DFT results

Compound & Space group & System & Method & Remark & Average vF [10⁵ m/s] \\
\hline
ZrPo & No. 194 & +0.5% uniaxial deformation along [1-100] & HSE06 & doubtful & 4.124 \\
TaSiC2 & Pmm2 & - & LAK & doubtful & 4.315 \\